Computed values

Formula & Space group & Case & Functional & Remark & Result \\
\hline
ordered AgAl0.5Ga0.5Te2 & P21 & - & PET-OMat-S (machine-learned potential) & - & volume 31.0 Å³/atom \\
Ba3Ag2Sn2(010) & C2/m & t_film = 12.4 Å & hybrid DFT (HSE06) & - & density of states within about 0.2 eV of the Fermi level 0.436 states/eV per atom \\
Ca2HgBr6 & C2/m & sheet, 3 layers & DFT (LDA) & - & electron effective mass 0.43 m_e \\
MoPd3 & R-3m & (11-20) surface, 8.2 Å film & hybrid DFT (HSE06) & - & density of states within about 0.2 eV of the Fermi level 0.630 states/eV per atom \\
YScCu & I4mm & (110) surface, 9.4 Å film & r2SCAN+D3(BJ)-ATM & - & work function 3.04 eV \\
CaC12 & P6/mmm & nanosheet, 1L & vdW-DF-C09 & - & work function 3.81 eV \\
Ni4Cu4Zn(001) & I4/mmm & t_film = 5.3 Å & vdW-DF3-opt1 & - & density of states within about 0.2 eV of the Fermi level 1.388 states/eV per atom \\
Co2ZnGe & P4/mmm & Ni_Co, sublattice concentration 1/16 & DFT (PBEsol) & doubtful: the cells may be in different spin or electronic states, so their differences needn't come from the stated change & density of states within about 0.4 eV of the Fermi level 0.628 states/eV per atom \\
Zr2TiGeO8 & P1 & neutral V_Zr (site 1 of 2), 36 atoms per supercell, pure elements as reference & DFT (PBEsol) & - & formation energy 15.46 eV \\
Sr2CaNi7B2 & C2/m & Cu_Ni (6-fold site), sublattice concentration 1/21 & DFT (r2SCAN) & - & lattice constant a 8.989 Å; lattice constant b 5.188 Å; lattice constant c 7.836 Å; mean distance from the doped site to its 6 nearest neighbours 2.712 Å; change in volume per atom 0.532 % \\
Cu2CrSe4 & I-42m & sheet, 3 layers & HLE17 & - & ionization potential 6.53 eV \\
BaVN3(100) & Cmcm & t_film = 4.2 Å & DFT (PBEsol) & - & computed band gap 0.00 eV \\
HfTaTi2Se8 & C2/m & nanosheet, 2 ML & r2SCAN+D3(BJ) & - & mean distance to the nearest neighbour 2.575 Å; height between the outermost atoms 9.315 Å; mean spacing of the layers 6.160 Å \\
Mg2TiO4 & Pbam & - & hybrid DFT (HSE06) & - & computed widest gap near the Fermi level 4.228 eV; computed gap between filled and empty levels 4.228 eV \\
Ra2ScPtO6 & Fm-3m & Ni_Pt, sublattice concentration 1/4 & DFT (PBEsol) & - & spin polarisation near the Fermi level -13.73 %; net spin moment of the cell 3.2 μB; largest spin moment on one atom 0.301 μB \\
Co7Ni2(10-10) & P-31m & t_film = 11.0 Å & DFT (r2SCAN) & - & mean distance to the nearest neighbour 2.394 Å; distance between the film's outermost nuclei 9.708 Å; shortest distance between two atoms 2.336 Å \\
Ca3TaN3 & Cmcm & - & PET-MAD-S 1.6 (machine-learned potential) & without LO-TO splitting & highest zone-center phonon 748 cm-1 \\
MgHg2Se3(100) & Imm2 & t_film = 4.3 Å & EV93 & - & electron affinity 3.50 eV \\
CoPt2Ni4(110) & C2/m & t_film = 10.0 Å & hybrid DFT (HSE06) & - & work function 4.25 eV \\
ZrBi & P213 & (001) surface, 11.5 Å film & DFT (PBEsol) & - & work function 3.96 eV \\
MoO2 & Fm-3m & (311) surface, 8.9 Å film & MACE-MPA-0 (machine-learned potential) & - & surface energy 1.33 J/m2 \\
UPtGe & Imm2 & - & hybrid DFT (HSE06) & doubtful: it includes the strain energy of another functional's geometry & formation energy -1.08 eV/atom \\
ordered In0.5Al0.5O & R-3m & Ti_Al, sublattice concentration 1/7 & DFT (r2SCAN) & - & computed gap between filled and empty levels 0.000 eV \\
HfPt2S6 & R-3 & - & GW (G0W0@PBEsol) & - & computed band gap 2.01 eV \\